Computed values

At the r2SCAN+D3(BJ) level, a neutral S vacancy (site 2 of 2) in Cd5S3Se2 (C2) (30-atom cell, from the pure elements) shows a defect formation enthalpy ΔH$_f$ of 3.13 eV. At the SevenNet-l3i5 (machine-learned potential) level, a neutral Ni vacancy (site 2 of 3) in La4Ni3Sb8 (P-4m2) (30-atom cell, from the pure elements) shows a defect formation enthalpy ΔH$_f$ of 0.42 eV.